First-principles data

Within Meep, on r2SCAN, cubic Sc4FeAl3 (space group #229) is found to have a wire-grid extinction ratio at 193 nm of 21.2 dB and a wire-grid transmittance at 193 nm of 29 %.

Within r2SCAN+rVV10, cubic Rb2HgAsI6 (space group #225) is found to have a density of 4.94 g/cm³, an energy above competing phases of 72 meV/atom, a cohesive energy of 2.20 eV/atom and a states at Fermi level of 0.19 per eV per atom.

Within r2SCAN's bands fitted to HSE06's (with spin-orbit coupling), orthorhombic Bi2Se2S (space group #62) is found to have a band gap of the bands used, in HSE06 with spin-orbit coupling of 1.00 eV.

The (310) surface of Y5CSe4 (space group I4/m) was studied in r2SCAN+rVV10, where its surface energy equals 0.84 J/m².

Within phonons at Γ and the response to a field (r2SCAN+rVV10), monoclinic Cu2ZnGeTeS3 (space group #8) (temperature: 900, carriers: electrons, doping: 19) is found to have a static permittivity, as AMSET was given it of 12.0 and a polar phonon's effective energy of 33 meV.

Within r2SCAN+rVV10, monoclinic SrCuSbOSe2 (space group #11) is found to have a shear modulus of 29 GPa and a Young's modulus of 73 GPa.

A (10-13)-oriented surface of hexagonal Cu2HfGa (space group #194) was studied in r2SCAN, where its surface energy equals 1.96 J/m².

Within HSEsol, cubic Cd3ZnSe4 (space group #215) is found to have a net magnetic moment of 0.00 μB per atom.